{"formula": "zinc-blende boron nitride", "case": "defect pair of the boron vacancy and the nitrogen vacancy, charge +2, spin 1, about C3v symmetry, nucleus: B with 4 N at 1.53 to 1.58 Å, 1.53 Å from the atom with the most spin, mean of 3 alike", "xc": "HSE06", "remark": "in a test radical the isotropic part was over 25% off the all-electron value", "principal ¹¹B hyperfine value (smallest in size) [MHz]": -5.99, "principal ¹¹B hyperfine value (middle in size) [MHz]": -8.97, "principal ¹¹B hyperfine value (largest in size) [MHz]": -9.72, "core-polarization part of the isotropic ¹¹B hyperfine coupling [MHz]": 0.90}